r2SCAN+rVV10 run on bare Ir(111), Cl atom (bonded to 3 Ir of the surface) of reacted SiCl4 (split into Cl3Si (on Ir) and Cl (on Ir)), coverage 0.98 per nm² (remark: other products may be lower) finished: shortest adsorbate–surface Cl–Ir distance = 2.48 Å, Cl-Ir bond length to surface (max) = 2.49 Å, vertical distance above the highest heavy atom of the adsorbate-free surface = 1.9 Å